Formula, Case, Method, Remark, Energy of the Al_Ir–v_Ir pair above the most favourable Al configuration there [eV]
aluminum diffusion along the coincidence-site-lattice interface between iridium (111) and titanium-terminated TiN(111), "matched at 16:13 surface cells, rotated by 13.9°, TiN strained by 0.8% and 0.8%", DFT-r2SCAN, "this method missed its lab check; an idealized interface; metastable, as the host can rebuild around the defect", 1.16